{"formula": "α-SiO2 (quartz) (10-10) with 7.6 vicinal Si–OH per nm²", "case": "etch step (*O)2SiF2 + HF(g) → (*O)SiF3 + *OH (HF breaking the Si-O back bond; once the site has reacted with 1 HF), computational cell spanning 1.31 nm² in the surface plane", "xc": "rev-vdW-DF2//r2SCAN+rVV10", "remark": "r2SCAN+rVV10 missed its lab check on barriers", "Ea (from the adsorbed state) [eV]": 1.50, "barrier height relative to the separated reactants [eV]": 0.78, "backward activation energy Ea,b [eV]": 1.09}